Within PBEsol, TiTa2W5 in I4/mmm is found to have a near-Fermi-level density of states (DOS, window half-width ≈ 0.2 eV) of 0.797 states/eV per atom.

Within SG4, Mg2GeZnO4 in Pmm2 (on the lattice of Mg2SnZnO4) is found to have a computed VBM–CBM gap of 1.26 eV.

Ba4CaTe5 in I4/mmm, tetragonal was studied in vdW-DF2 (remark: doubtful), where its CBM effective mass equals 0.43 m_0.

Within PBEsol, Hf2ZrNbN4 in Pmmm is found to have a bulk modulus B_0 of 290 GPa.

AsPS4Sb4 in Cm, monoclinic was studied in r²SCAN+SOC, where its computed VBM–CBM gap equals 0.36 eV.

Within PBEsol, BGa3P4 in Amm2, orthorhombic is found to have an E_f of -0.25 eV atom⁻¹.

MnNi2Pt2 in C2/m, monoclinic was studied in SevenNet-0 (machine-learned potential), where its maximum phonon frequency at Γ (simulation cell) equals 319.1 cm-1.

Within PBEsol, MoNb3Ru2 in Cmmm, orthorhombic (-0.75% isotropic strain within the (001) plane) is found to have an average volume per atom of 15.6 Å³ per atom.

NiPtCu8 in P4/m (+1.6% biaxial strain in the (001) plane, other dimensions held) was studied in PBEsol (remark: doubtful), where its near-Fermi-level density of states (DOS, window half-width ≈ 0.2 eV) equals 0.462 states/eV per atom.

Bi3Mg4SbSr2 in Amm2, orthorhombic was studied in HSE06, where its E_f equals -0.68 eV atom⁻¹.

Al8AsP7 in P3m1, trigonal was studied in r²SCAN, where its orientationally averaged effective hole mass (harmonic average) equals 0.435 m_0.

Within PBEsol, HfS4Sn in Pnc2, orthorhombic is found to have an E_f of -0.88 eV atom⁻¹.

CaSe7Y4 in Cm, monoclinic was studied in PBEsol, where its calculated density equals 5.183 g cm⁻³, its average nearest-neighbor distance equals 2.807 Å, its unit cell dimension a equals 13.20 Å, its lattice constant b equals 3.946 Å, its c-axis length equals 12.10 Å and its conventional unit-cell parameter β equals 105.3 deg.

Within MACE-MPA-0 (machine-learned potential), BFe in Cmcm, orthorhombic (-1.2% isotropic strain within the (001) plane) (remark: without LO-TO splitting) is found to have a highest phonon wavenumber at q = 0 (without LO–TO splitting) of 706 cm-1.

When MgTe (wurtzite, P63mc) is measured, the density is 3.85 g/cm³. MgTe in P4/nmm, tetragonal was studied in HSE06+D3, where its unit cell dimension a equals 4.734 Å, its calculated density equals 4.037 g cm⁻³ and its average nearest-neighbor distance equals 2.820 Å.

AgPbSeF in P4/nmm (-0.5% biaxial strain in the (001) plane) was studied in r²SCAN, where its average volume per atom equals 20.2 Å³ per atom.